First-principles data

| Compound | Symmetry | Case | Functional | Remark | Result |
|---|---|---|---|---|---|
| α-aluminum oxide | R-3c | fluorine–lanthanum complex (F_{O}–La_{Al}), in its lowest form at each charge | DD-r2SCAN | not checked against measurements | defect relaxation volume in charge state -1 at EF = E_VBM 21.6 Å³; relaxation volume in charge state -1 with the Fermi level at the conduction band minimum 13.5 Å³; linear strain dependence of the formation energy under in-plane biaxial tension on (001), defect charge -1, Fermi level pinned at the valence band edge -895 meV/%; rate of change of the formation energy with uniaxial-stress tensile strain along [100], q = -1, Fermi energy at the valence band edge, lowest value over orientations -332 meV/%; strain coefficient of the formation energy (tension positive) for uniaxial loading along [100] with free lateral relaxation, most positive over orientations, charge -1, Fermi level at EV -300 meV/% |
| wurtzite beryllium oxide | P63mc | calcium interstitial, in the lowest form on its migration path | DFT-r2SCAN | depends on the cell's size; not checked against measurements | defect relaxation volume in charge state +2 at EF = E_VBM 23.6 Å³; relaxation volume in charge state +2 with the Fermi level at the conduction band minimum 39.4 Å³ |
| zinc-blende SiGe | F-43m | Sn on Ge's site next to a vacancy of Si, an ordered alloy, in its lowest form at each charge | DFT-HSE06 | not checked against measurements | defect relaxation volume in charge state -2 at EF = E_VBM -12.7 Å³; relaxation volume in charge state -2 with the Fermi level at the conduction band minimum -7.1 Å³; linear strain dependence of the formation energy under in-plane biaxial tension on (001), defect charge -2, Fermi level pinned at the valence band edge 87 meV/%; rate of change of the formation energy with uniaxial-stress tensile strain along [110], q = -2, Fermi energy at the valence band edge, lowest value over orientations -37 meV/%; strain coefficient of the formation energy (tension positive) for uniaxial loading along [110] with free lateral relaxation, most positive over orientations, charge -2, Fermi level at EV 121 meV/% |
| monoclinic HfO2 | P21/c | S on O's site next to Sr on Hf's site, in its lowest form at each charge | DD-r2SCAN | not checked against measurements | defect relaxation volume in charge state +2 at EF = E_VBM 17.4 Å³; relaxation volume in charge state +2 with the Fermi level at the conduction band minimum 19.9 Å³; linear strain dependence of the formation energy under in-plane biaxial tension on (001), defect charge +2, Fermi level pinned at the valence band edge -388 meV/%; strain sensitivity of the charged-state formation energy at the VBM, q = +2, uniaxial tensile stress along [100], signed per unit tensile strain -124 meV/% |
| 4H-silicon carbide | - | complex formed by a chlorine-on-carbon substitution and a vanadium-on-silicon substitution, in its lowest form at each charge | DFT-HSE06 | not checked against measurements | defect relaxation volume in charge state +2 at EF = E_VBM 13.5 Å³; relaxation volume in charge state +2 with the Fermi level at the conduction band minimum 14.3 Å³; linear strain dependence of the formation energy under in-plane biaxial tension on (001), defect charge +2, Fermi level pinned at the valence band edge -536 meV/%; strain sensitivity of the charged-state formation energy at the VBM, q = +2, uniaxial tensile stress along [100], signed per unit tensile strain -212 meV/% |
| MgO | Fm-3m | interstitial Co, in the lowest form on its migration path | DFT-r2SCAN | a rival form or path lies close; not checked against measurements | defect relaxation volume in charge state +1 at EF = E_VBM 22.7 Å³; relaxation volume in charge state +1 with the Fermi level at the conduction band minimum 32.5 Å³ |
| beta-Ga2O3 | C2/m | Fe on Ga's site next to Zn on Ga's site, in its lowest form at each charge | DFT-r2SCAN | not checked against measurements | V_rel (q = 0) 1.3 Å³ |
| zinc-blende gallium phosphide | - | silicon-on-phosphorus substitution, in its lowest form at each charge | DD-r2SCAN | not checked against measurements | defect relaxation volume in charge state -1 at EF = E_VBM 3.9 Å³; relaxation volume in charge state -1 with the Fermi level at the conduction band minimum 6.8 Å³; linear strain dependence of the formation energy under in-plane biaxial tension on (001), defect charge -1, Fermi level pinned at the valence band edge -25 meV/%; strain sensitivity of the charged-state formation energy at the VBM, q = -1, uniaxial tensile stress along [110], signed per unit tensile strain -12 meV/% |
| ordered Hf0.5Zr0.5O2 | Pc | tantalum–oxygen complex (Ta_{Hf}–O_{i}), an ordered alloy, in its lowest form at each charge | DFT-HSE06 | not checked against measurements | defect relaxation volume in charge state -1 at EF = E_VBM 2.0 Å³; relaxation volume in charge state -1 with the Fermi level at the conduction band minimum 0.2 Å³; linear strain dependence of the formation energy under in-plane biaxial tension on (001), defect charge -1, Fermi level pinned at the valence band edge 95 meV/%; strain sensitivity of the charged-state formation energy at the VBM, q = -1, uniaxial tensile stress along [100], signed per unit tensile strain 47 meV/% |
| titanium carbide | Fm-3m | fluorine interstitial, most stable site, F takes a site of C and pushes that atom out, F next to 6 Ti and 1 C, host C displaced off the lattice sites | DFT-r2SCAN | rough, from a coarse k-mesh | relaxation volume 9.1 Å³ |
| hafnon (hafnium silicate) | - | lanthanum–nitrogen complex (La_{Hf}–N_{O}), in its lowest form at each charge | DFT-HSE06 | the pair may not be bound; not checked against measurements | defect relaxation volume in charge state -1 at EF = E_VBM 20.2 Å³; relaxation volume in charge state -1 with the Fermi level at the conduction band minimum 16.2 Å³ |
| diamond cubic silicon | Fd-3m | indium–iron complex (In_{Si}–Fe_{i}), in its lowest form at each charge | DFT-r2SCAN | - | defect relaxation volume in charge state +1 at EF = E_VBM 16.0 Å³; relaxation volume in charge state +1 with the Fermi level at the conduction band minimum 13.2 Å³; biaxial strain coefficient of the defect formation energy ((001) plane, tensile positive), lowest value over all orientations, charge state +1, Fermi energy at the valence-band edge -134 meV/%; upper bound over defect orientations of the formation energy change per unit tensile biaxial strain in the (001) plane, charge +1, Fermi level at VBM -99 meV/%; rate of change of the formation energy with uniaxial-stress tensile strain along [110], q = +1, Fermi energy at the valence band edge, lowest value over orientations -73 meV/%; strain coefficient of the formation energy (tension positive) for uniaxial loading along [110] with free lateral relaxation, most positive over orientations, charge +1, Fermi level at EV -20 meV/% |
| Al3Li | Pm-3m | interstitial O next to a vacancy of Al | DFT-r2SCAN | - | point-defect relaxation volume from a 216-site supercell calculation -0.6 Å³; d_min(defect–Al) 1.90 Å; O–vacancy-centre distance 2.18 Å; Bader net charge of the oxygen atom forming the defect -1.92 e |
| cubic tantalum carbide | - | copper-on-tantalum substitution | RPBE | not checked against measurements | relaxation volume -0.2 Å³; slope of the defect formation energy versus biaxial strain in the (001) plane (tensile positive) 8 meV/%; strain derivative of the defect formation energy under uniaxial tension along [100] 3 meV/% |
| zinc-blende GaAs | F-43m | Cu on Ga's site next to Si on Ga's site, in its lowest form at each charge | DFT-HSE06 | - | defect relaxation volume in charge state -1 at EF = E_VBM -8.5 Å³; relaxation volume in charge state -1 with the Fermi level at the conduction band minimum -27.2 Å³; biaxial strain coefficient of the defect formation energy ((001) plane, tensile positive), lowest value over all orientations, charge state -1, Fermi energy at the valence-band edge 40 meV/%; upper bound over defect orientations of the formation energy change per unit tensile biaxial strain in the (001) plane, charge -1, Fermi level at VBM 46 meV/%; rate of change of the formation energy with uniaxial-stress tensile strain along [110], q = -1, Fermi energy at the valence band edge, lowest value over orientations 20 meV/%; strain coefficient of the formation energy (tension positive) for uniaxial loading along [110] with free lateral relaxation, most positive over orientations, charge -1, Fermi level at EV 22 meV/% |
| wurtzite gallium nitride | P63mc | manganese–sulfur complex (Mn_{Ga}–S_{N}), in its lowest form at each charge | DFT-HSE06 | not checked against measurements | defect relaxation volume in charge state +1 at EF = E_VBM 13.5 Å³; relaxation volume in charge state +1 with the Fermi level at the conduction band minimum 19.6 Å³; linear strain dependence of the formation energy under in-plane biaxial tension on (001), defect charge +1, Fermi level pinned at the valence band edge -285 meV/%; rate of change of the formation energy with uniaxial-stress tensile strain along [100], q = +1, Fermi energy at the valence band edge, lowest value over orientations -146 meV/%; strain coefficient of the formation energy (tension positive) for uniaxial loading along [100] with free lateral relaxation, most positive over orientations, charge +1, Fermi level at EV -72 meV/% |
| w-aluminum nitride | - | lithium–lithium complex (Li_{Al}–Li_{Al}), in its lowest form at each charge | DD-r2SCAN | the spin is unsure; not checked against measurements | defect relaxation volume in charge state -1 at EF = E_VBM 8.8 Å³; relaxation volume in charge state -1 with the Fermi level at the conduction band minimum 1.8 Å³; linear strain dependence of the formation energy under in-plane biaxial tension on (001), defect charge -1, Fermi level pinned at the valence band edge -250 meV/%; rate of change of the formation energy with uniaxial-stress tensile strain along [100], q = -1, Fermi energy at the valence band edge, lowest value over orientations -153 meV/%; strain coefficient of the formation energy (tension positive) for uniaxial loading along [100] with free lateral relaxation, most positive over orientations, charge -1, Fermi level at EV 30 meV/% |
| alpha-quartz silica | - | aluminum–aluminum complex (Al_{Si}–Al_{Si}), in its lowest form at each charge | DFT-r2SCAN | not checked against measurements | defect relaxation volume in charge state -1 at EF = E_VBM 17.8 Å³; relaxation volume in charge state -1 with the Fermi level at the conduction band minimum 2.9 Å³ |
| beta-silicon nitride | - | carbon–carbon complex (C_{Si}–C_{Si}), in its lowest form at each charge | DD-r2SCAN | the pair may not be bound; not checked against measurements | V_rel (q = 0) -9.7 Å³; strain derivative of the formation energy in charge state 0 under tensile biaxial strain in the (001) plane 194 meV/%; minimum ∂E_form/∂ε over orientations, uniaxial tension along [100] with lateral relaxation, charge state 0 12 meV/%; dE_f/dε for uniaxial stress ∥ [100] (ε > 0 in tension, q = 0, max. over orientations) 127 meV/% |
| B4 zinc oxide | - | copper–silicon complex (Cu_{Zn}–Si_{Zn}), in its lowest form at each charge | DD-r2SCAN | not checked against measurements | defect relaxation volume in charge state +2 at EF = E_VBM 1.1 Å³; relaxation volume in charge state +2 with the Fermi level at the conduction band minimum 6.1 Å³; linear strain dependence of the formation energy under in-plane biaxial tension on (001), defect charge +2, Fermi level pinned at the valence band edge -78 meV/%; rate of change of the formation energy with uniaxial-stress tensile strain along [100], q = +2, Fermi energy at the valence band edge, lowest value over orientations -27 meV/%; strain coefficient of the formation energy (tension positive) for uniaxial loading along [100] with free lateral relaxation, most positive over orientations, charge +2, Fermi level at EV -10 meV/% |
| TaB2 | P6/mmm | Cl trapped at a vacancy of Ta, Cl next to 10 B and 2 Ta | DFT-r2SCAN | the real crystal is probably full of vacancies, unlike this ideal one; rough, from a coarse k-mesh | relaxation volume 6.0 Å³ |
| molybdenum disilicide | I4/mmm | boron interstitial, most stable site, B next to 4 Si and 4 Mo | DFT-r2SCAN | rough, from a coarse k-mesh | relaxation volume 5.9 Å³ |
| baddeleyite (zirconium dioxide) | - | carbon–lanthanum complex (C_{O}–La_{Zr}), in its lowest form at each charge | DD-r2SCAN | not checked against measurements | V_rel (q = 0) 19.0 Å³ |
| hexagonal lanthana | P-3m1 | hafnium–strontium complex (Hf_{La}–Sr_{La}), in its lowest form at each charge | DD-r2SCAN | not checked against measurements | V_rel (q = 0) -1.4 Å³; strain derivative of the formation energy in charge state 0 under tensile biaxial strain in the (001) plane 137 meV/%; minimum ∂E_form/∂ε over orientations, uniaxial tension along [100] with lateral relaxation, charge state 0 19 meV/%; dE_f/dε for uniaxial stress ∥ [100] (ε > 0 in tension, q = 0, max. over orientations) 38 meV/% |